Simulation summary

Crystal & Space group & Theory & Site-projected magnetic moment of Ti [μ_B] & Site-projected magnetic moment of V [μ_B] \\
\hline
TiVH$_4$ & P4/mmm, No. 123 & DFT-r2SCAN & -0.07 & 1.34 \\